DFT results

r²SCAN+rVV10 run on Si dangling bond backed by three C near the nitrided SiO2/4H-SiC interface on the polar faces, 0.7 Å into the 4H-SiC from interface 1, the Si face, (0001), of 4H-SiC against nitrided SiO2, total charge 0, reaction: Si-H + HCl → Si-Cl + H2 (remark: one path at one site in one model; the products have a lower arrangement; not checked against measurements) finished: final-state energy relative to the isolated neutral passivated site and gas-phase HCl = 0.95 eV